Calculated properties

ferroelectric orthorhombic hafnium dioxide, defect pair of Mg on the Hf site and Mg on the Hf site (MgHf–MgHf), charge -1, spin 1/2, about C1 symmetry, nucleus: Hf with 7 O at 2.04 to 2.50 Å, 3.25 Å from the atom with the most spin by HSE (remark: this charge is never the stable one; the electron may be partly the host's own) => N↑ − N↓ in the atom's Voronoi cell 0.005 electrons, PAW-sphere p spin population of the atom 0.001 electrons, atomic d spin population ρ$_d$ (PAW sphere) 0.002 electrons
diamond cubic Si in Fd-3m, Bi on Si's site next to Zn on Si's site, charge 0, spin 1/2, about Cs symmetry, nucleus: Si with 3 Si at 2.33 to 2.35 Å and 1 Bi at 2.63 Å, 6.25 Å from the atom with the most spin by r²SCAN on HSE06 geometries (remark: probably depends on the cell's size) => N↑ − N↓ in the atom's Voronoi cell 0.024 electrons